DFT results

| compound | space group | functional | net spin moment [Bohr magnetons per atom] |
|---|---|---|---|
| double perovskite Ba$_2$LuTaO$_6$ | - | DFT (r2SCAN) | 0.00 |
| Tc2Al2GeSi | C2 | DFT (r2SCAN) | 0.00 |
| CaMg2Al20 | Cmcm | DFT (r2SCAN) | 0.00 |
| Ba$_3$InN | Pm$\bar{3}$m | DFT (PBE) | 0.00 |
| TlBiO$_2$(NO$_3$)$_2$ | I2$_1$2$_1$2$_1$ | r2SCAN+rVV10 | 0.00 |
| Sn$_3$Sb$_2$Se$_6$ | Pnma | DFT (r2SCAN) | 0.00 |
| Ir4Hg2B3 | Amm2 | r2SCAN+rVV10 | 0.00 |
| CdRh2O4 | Fd-3m | DFT (r2SCAN) | 0.00 |